| Crystal | System | Theory | Remark | Result |
|---|---|---|---|---|
| gaseous NbF | - | ωB97M-V//PBE0-D3(BJ) | - | multiplicity (2S + 1) of the ground state 5 |
| gaseous W(C6H6)2⁺ | cation of: bis(benzene)tungsten | ωB97M-V//ωB97X-D3(BJ) | - | multiplicity of the most stable spin state 2 |
| gaseous WO2(NMe2)⁻ | anion of: (dimethylamido)dioxotungsten | ωB97M-V//ωB97X-D3(BJ) | - | multiplicity of the most stable spin state 1 |
| gaseous W(NH2)3⁺ | cation of: triamidotungsten | ωB97M-V//ωB97X-D3(BJ) | a ground state's spin is unsure | multiplicity of the most stable spin state 3 |
| gaseous B(PH3)⁻ | anion of: (phosphine)boron | ωB97M-V//ωB97X-D3(BJ) | - | multiplicity of the most stable spin state 3 |
| gaseous V(O)Me | name: methyloxovanadium | ωB97M-V//ωB97X-D3(BJ) | - | multiplicity of the most stable spin state 3 |
| gaseous CoF(CO) | name: carbonylfluorocobalt | ωB97M-V//ωB97X-D3(BJ) | - | multiplicity of the most stable spin state 3 |
| gaseous V(OMe)4⁻ | anion of: tetramethoxovanadium | ωB97M-V//ωB97X-D3(BJ) | - | multiplicity of the most stable spin state 3 |
| gaseous CoCl3 | name: cobalt trichloride | ωB97M-V//ωB97X-D3(BJ) | - | multiplicity of the most stable spin state 5 |
| gaseous Fe(PF3)3⁺ | cation of: tris(trifluorophosphine)iron | ωB97M-V//ωB97X-D3(BJ) | - | multiplicity of the most stable spin state 4 |
| gaseous Ti(OiPr)3⁻ | anion of: triisopropoxotitanium | ωB97M-V//ωB97X-D3(BJ) | - | multiplicity of the most stable spin state 1 |
| gaseous Co(SiH3)(CO) | name: carbonyl(silyl)cobalt | ωB97M-V//ωB97X-D3(BJ) | - | multiplicity of the most stable spin state 3 |
| gaseous Ir(OAc)3⁻ | anion of: tris(acetato)iridium | ωB97M-V//ωB97X-D3(BJ) | - | multiplicity of the most stable spin state 2 |
| gaseous IrO2Cl2 | name: dichlorodioxoiridium | ωB97M-V//ωB97X-D3(BJ) | - | multiplicity of the most stable spin state 2 |
| gaseous Fe(CO)2 | name: dicarbonyliron | ωB97M-V//ωB97X-D3(BJ) | - | multiplicity of the most stable spin state 3 |
| gaseous TiMeCl⁻ | anion of: chloro(methyl)titanium | ωB97M-V//ωB97X-D3(BJ) | a ground state's spin is unsure | multiplicity of the most stable spin state 2 |
| gaseous OsS2⁻ | anion of: osmium disulfide | ωB97M-V//ωB97X-D3(BJ) | - | multiplicity of the most stable spin state 2 |
| gaseous MoCl(NCMe)2⁺ | cation of: bis(acetonitrile)chloromolybdenum | ωB97M-V//ωB97X-D3(BJ) | - | multiplicity of the most stable spin state 5 |
| gaseous Ta(NEtMe)⁺ | rearranged, cation of: (ethylmethylamido)tantalum | ωB97M-V//ωB97X-D3(BJ) | a ground state's spin is unsure | multiplicity of the most stable spin state 4 |
| gaseous MoO2F⁺ | cation of: fluorodioxomolybdenum | ωB97M-V//ωB97X-D3(BJ) | - | multiplicity of the most stable spin state 1 |
| gaseous GeH3 | - | ωB97M-V//ωB97X-D3(BJ) | - | lowest-energy spin multiplicity 2 |
| gaseous IrCl2Br⁻ | anion of: bromodichloroiridium | ωB97M-V//ωB97X-D3(BJ) | a ground state's spin is unsure | multiplicity of the most stable spin state 2 |
| gaseous HfH2F⁺ | cation of: fluorodihydridohafnium | ωB97M-V//ωB97X-D3(BJ) | - | multiplicity of the most stable spin state 1 |
| gaseous Ru(nacnac)3 | nacnac: N,N'-dimethyl-2,4-pentanediiminato | ωB97M-V//PBE0-D3(BJ) | - | multiplicity (2S + 1) of the ground state 2 |